[DFT (PBE)] zinc-blende SiSn: calculated smallest valence-to-conduction band gap at the same k-point = 0.414 eV
[DFT (PBE)] Mg2CrSO8 in Amm2 (remark: doubtful): mh* (harmonic average over directions) = 1.986 m_e